First-principles data

rutile tin dioxide (P4_2/mnm, tetragonal), Ta interstitial by DD-RSH-CAM => minimum Ta–O interatomic distance in charge state +5 1.87 Å, minimum Ta–O interatomic distance in charge state +3 1.87 Å
zircon-type hafnium silicate, Ta replacing Hf by DD-RSH-CAM => minimum Ta–O interatomic distance in charge state +1 2.04 Å, tantalum displacement from the lattice site in the +1 charge state 0.00 Å, minimum Ta–O interatomic distance in charge state 0 2.13 Å, tantalum displacement from the lattice site in the 0 charge state 0.00 Å, minimum Ta–O interatomic distance in charge state -1 2.12 Å, tantalum displacement from the lattice site in the -1 charge state 0.18 Å
rhombohedral yttrium oxyfluoride (R-3m, rhombohedral), Ta interstitial by HSE06 => minimum Ta–O interatomic distance in charge state +5 1.98 Å, minimum Ta–O interatomic distance in charge state +3 2.19 Å, minimum Ta–O interatomic distance in charge state +2 2.23 Å, minimum Ta–O interatomic distance in charge state +1 2.26 Å
bromellite (beryllium oxide), Ta replacing Be by DD-RSH-CAM => minimum Ta–O interatomic distance in charge state -4 2.00 Å, tantalum displacement from the lattice site in the -4 charge state 0.47 Å, minimum Ta–O interatomic distance in charge state -5 2.01 Å, tantalum displacement from the lattice site in the -5 charge state 0.44 Å